## rhombohedral NaAl(SO4)2 in R-3
r2SCAN, of the electrons alone, at long wavelengths results
RI: 1.558
optical birefringence: 0.004

## monoclinic BiCuO2 in P21/m
PBEsol, of the electrons alone results
RI: 2.732
optical birefringence: 0.298

## tetragonal NaMgSb in P4/nmm
r2SCAN, of the electrons alone, at long wavelengths results
RI: 2.767
optical birefringence: 0.285

## monoclinic Na3TaO4 in C2/m
r2SCAN, of the electrons alone, at long wavelengths results
RI: 1.635
optical birefringence: 0.068

## monoclinic KHfF5 in C2/c
r2SCAN, of the electrons alone, at long wavelengths results
RI: 1.430
optical birefringence: 0.024

## SbAsO4 in Pnma
r2SCAN, of the electrons alone, at long wavelengths results
RI: 1.912
optical birefringence: 0.213

## monoclinic RbLiSnO2 in C2/m
r2SCAN, of the electrons alone results
RI: 1.908
optical birefringence: 0.270

## IrSbAs in P21/c
r2SCAN, of the electrons alone, at long wavelengths results
RI: 4.356
optical birefringence: 0.357

## monoclinic RbTlWO4 in C2/m
r2SCAN, of the electrons alone, at long wavelengths results
RI: 1.775
optical birefringence: 0.115

## cubic NaPF6 in Fm-3m
r2SCAN, of the electrons alone, at long wavelengths results
RI: 1.284
optical birefringence: 0.000

## rhombohedral NaNbO3 in R3c
r2SCAN, of the electrons alone, at long wavelengths results
RI: 2.187
optical birefringence: 0.079

## Na2ScIO6 in R-3
r2SCAN, of the electrons alone, at long wavelengths results
RI: 1.903
optical birefringence: 0.009

## trigonal NaAsF6 in P312
r2SCAN, of the electrons alone, at long wavelengths results
RI: 1.364
optical birefringence: 0.001

## hexagonal Cs6KAgO2 in P-6m2
r2SCAN, of the electrons alone results
RI: 3.049
optical birefringence: 0.064

## RbSr(CO3)F in P-6m2
r2SCAN, of the electrons alone, at long wavelengths results
RI: 1.520
optical birefringence: 0.104

## monoclinic PdAsP in Cc
r2SCAN, of the electrons alone, at long wavelengths results
RI: 4.410
optical birefringence: 0.588

## TiVN3 in Cc
r2SCAN, of the electrons alone, at long wavelengths results
RI: 2.896
optical birefringence: 0.180

## orthorhombic Na4Mg5Se5Cl4 in Pmmn
r2SCAN, of the electrons alone, at long wavelengths results
RI: 2.003
optical birefringence: 0.176

## MoO3 in P31m
r2SCAN, of the electrons alone results
RI: 2.182
optical birefringence: 0.261
experiment: MoO3 (Pnma): refractive index = 2.3

## trigonal Cs8Hf4AsF21 in P3m1
r2SCAN, of the electrons alone results
RI: 1.641
optical birefringence: 0.218

## K5Ti3O6F5 in P21
r2SCAN, of the electrons alone, at long wavelengths results
RI: 1.822
optical birefringence: 0.344

## orthorhombic LuBeF5 in Pnma
r2SCAN, of the electrons alone, at long wavelengths results
RI: 1.461
optical birefringence: 0.030

## rhombohedral AlF3
r2SCAN, of the electrons alone, at long wavelengths results
RI: 1.389
optical birefringence: 0.001
experiment: refractive index = 1.38 (at 589 nm)

## rhombohedral Na2TlAgF6 in R3
r2SCAN, of the electrons alone, at long wavelengths results
RI: 1.619
optical birefringence: 0.008

## rhombohedral NaSnP in R3m
r2SCAN, of the electrons alone, at long wavelengths results
RI: 2.995
optical birefringence: 0.668

## orthorhombic Li2BeH4 in Pmn21
r2SCAN, of the electrons alone, at long wavelengths results
RI: 1.673
optical birefringence: 0.036

## h-LiBH4
r2SCAN, of the electrons alone, at long wavelengths results
RI: 1.536
optical birefringence: 0.033

## monoclinic Sc(SCN)S in P21/m
LDA, of the electrons alone, at long wavelengths results
RI: 2.348
optical birefringence: 0.401

## trigonal Cs8Hf4SbF21 in P3m1
r2SCAN, of the electrons alone results
RI: 1.663
optical birefringence: 0.288

## orthorhombic CsSbB2O6 in Pna21
r2SCAN, of the electrons alone, at long wavelengths results
RI: 1.726
optical birefringence: 0.074

## cubic Ra2BeF6 in Fm-3m
r2SCAN, of the electrons alone, at long wavelengths results
RI: 1.580
optical birefringence: 0.000

## monoclinic Sr(SCN)2 in C2/c
r2SCAN, of the electrons alone, at long wavelengths results
RI: 1.801
optical birefringence: 0.302